Simulation summary

When the N–N complex (N_{O}–N_{O}) in o-hafnium oxide (Pca2_1) (charge -1, spin 1/2, on the O site with 3 Hf at a mean 2.10 Å and the O site with 4 Hf at a mean 2.18 Å, about C1 symmetry, nucleus: O with 3 Hf at 2.02 to 2.16 Å, 2.71 Å from the atom with the most spin) is calculated with PBEsol on HSE06 geometries (remark: this charge is never the stable one; the electron may be partly the host's own), the ¹⁷O Fermi contact term is -6.81 MHz, the ¹⁷O dipolar hyperfine coupling T (A∥ = a_iso + 2T) is -5.89 MHz, the quadrupolar coupling constant χ of oxygen-17 is 1.61 MHz and the net unpaired spin inside the atomic Voronoi polyhedron is 0.036 electrons.

We ran PBEsol on HSE06 geometries on vanadium substituting for Zr in monoclinic zirconia (charge -1, spin 1, about C1 symmetry, nucleus: O with 1 V at 2.02 Å and 2 Zr at 2.03 to 2.13 Å, 2.02 Å from the atom with the most spin) and found that its ¹⁷O Fermi contact term is 2.05 MHz, its ¹⁷O dipolar hyperfine coupling T (A∥ = a_iso + 2T) is -1.23 MHz, its quadrupolar coupling constant χ of oxygen-17 is -1.23 MHz and its net unpaired spin inside the atomic Voronoi polyhedron is 0.014 electrons.

When F on O's site next to Zn on Al's site in α-Al2O3 (R-3c) (charge -1, spin 1/2, about C1 symmetry, nucleus: O with 4 Al at 1.85 to 2.02 Å, 3.1 Å from the atom with the most spin) is calculated with PBEsol on HSE06 geometries (remark: this charge is never the stable one), the ¹⁷O Fermi contact term is -106 MHz, the ¹⁷O dipolar hyperfine coupling T (A∥ = a_iso + 2T) is -5.44 MHz, the quadrupolar coupling constant χ of oxygen-17 is 2.51 MHz and the net unpaired spin inside the atomic Voronoi polyhedron is 0.063 electrons.

We ran PBEsol on HSE06 geometries on Cr substituting for Hf in ordered Hf0.5Zr0.5O2 (Pc) (polar orthorhombic phase, Hf and Zr in alternate (001) planes, charge 0, spin 1, about C1 symmetry, nucleus: O with 1 Cr at 1.79 Å, 1 Hf at 2.32 Å and 1 Zr at 2.32 Å, 1.79 Å from the atom with the most spin) and found that its ¹⁷O Fermi contact term is 2.89 MHz, its ¹⁷O dipolar hyperfine coupling T (A∥ = a_iso + 2T) is -6.93 MHz, its quadrupolar coupling constant χ of oxygen-17 is 3.75 MHz and its net unpaired spin inside the atomic Voronoi polyhedron is -0.015 electrons.